| Crystal | Space group | System | observed | Theory | Remark | Result |
|---|---|---|---|---|---|---|
| Ba2LiAuAs2 | P-6m2, hexagonal | - | - | r2SCAN | - | lowest zone-center optical phonon frequency (negative if imaginary) 63.36 cm^-1 |
| Cu2In2STe3 | C2, monoclinic | - | - | MACE-MPA-0 (machine-learned potential) | - | lowest zone-center optical phonon frequency (negative if imaginary) 54.22 cm^-1 |
| Mg4TaNbN6 | C2, monoclinic | - | - | PET-OMAD-S (machine-learned potential) | - | polycrystalline shear modulus in the Voigt-Reuss-Hill approximation 70.79 GPa; modulus of elasticity (Hill average) 183.4 GPa; highest Gamma-point phonon wavenumber of the calculated cell 781.3 cm^-1; ΔH_mix relative to Mg2TaN3 (C2/c) and Mg2NbN3 (C2/c) 0.337 meV per atom; Hill-averaged Poisson ratio 0.295; longitudinal sound speed in the polycrystalline material 6.875 km/s |
| LiScAlBiO6 | R3, rhombohedral | - | - | WC | - | electron band mass 0.38 mₑ |
| Li3Nb3FeOs2Sn3 | Imm2, orthorhombic | - | - | MACE-MPA-0 (machine-learned potential) | - | polycrystalline shear modulus in the Voigt-Reuss-Hill approximation 74.58 GPa; modulus of elasticity (Hill average) 196.1 GPa; highest Gamma-point phonon wavenumber of the calculated cell 442.5 cm^-1; ΔH_mix relative to LiNbFeSn (F-43m) and LiNbOsSn (F-43m) -3.476 meV per atom; Hill-averaged Poisson ratio 0.315; longitudinal sound speed in the polycrystalline material 5.289 km/s |
| CaLuZn | I4mm, tetragonal | cell parameters taken from CaLaZn | - | r2SCAN | - | ρab (phonon-limited, 300 K) 35.57 μΩ·cm; phonon-limited electrical resistivity ρc at room temperature 27.02 μΩ·cm; electron-phonon interaction constant lambda 0.316; average distance an electron travels between collisions at room temperature 5.997 nm |
| Li3Tl | Fm-3m, cubic | at 1.5 GPa | - | SOGGA | without LO-TO splitting | highest optical phonon frequency at Γ 376 cm^-1 |
| Sn2V2CGe3 | Pmm2, orthorhombic | - | - | r2SCAN | doubtful: it relaxed to a cell whose proportions differ from the given one's by over 8% | lowest zone-center optical phonon frequency (negative if imaginary) -61.45 cm^-1 |
| In2Ga4N3Sb3 | P3m1 | - | - | r²SCAN+SOC | - | density of states within about 0.4 eV of the Fermi energy 0.157 states/eV per atom |
| Li2TiF6 | P-31m, trigonal | +3.38% [0001]/[1-100] shear strain | - | PBEsol | - | E_strain 1.551 meV per atom; shear stress 1.443 GPa |
| rocksalt MgSe | Fm-3m, cubic | -3% [111] uniaxial strain, lateral dimensions fixed | unstrained MgSe (zinc blende, F-43m): band gap = 4.05 eV (300 K) | HSE06 | - | calculated lowest direct band-gap energy E_dir 3.611 eV; E_strain 7.790 meV per atom; uniaxial tensile stress (negative in compression) -4.110 GPa |
| Ti2Pt2S3Se5 | Pm | +2.25% uniaxial strain along [001] | - | optB88-vdW | - | density of states within about 0.4 eV of the Fermi energy 0.252 states/eV per atom; E_strain 0.540 meV per atom; uniaxial tensile stress (negative in compression) 0.529 GPa |